AlInF4 [#15] by r2SCAN -> volume per atom 13 Å3/atom
Zn4Te3O [#215] by rVV10 -> volume per atom 24 Å3/atom
TaSiC2 [Pmn21] by PBEsol -> volume per atom 12 Å3/atom
Pt2Al3 [#166] by PBEsol -> volume per atom 15 Å3/atom
PdGeF6 [R-3m] by PBEsol (remark: doubtful) -> volume per atom 17 Å3/atom
InGa3N4 [Amm2] by PET-OMAD-S (machine-learned potential) -> volume per atom 12 Å3/atom
C4O6 [P21/c] by r²SCAN+D3(BJ) -> volume per atom 11 Å3/atom
full-Heusler HfCo2Ga by SOGGA -> volume per atom 13 Å3/atom
Hg2ZnSTe2 [#8] by PET-MAD-S 1.6 (machine-learned potential) -> volume per atom 30 Å3/atom
Hf3TiO8 [#12] by HSE06 -> volume per atom 12 Å3/atom
LaAuAs [I41md] by SevenNet-l3i5 (machine-learned potential) -> volume per atom 25 Å3/atom
WTaAl2 [#65] by SCAN -> volume per atom 16 Å3/atom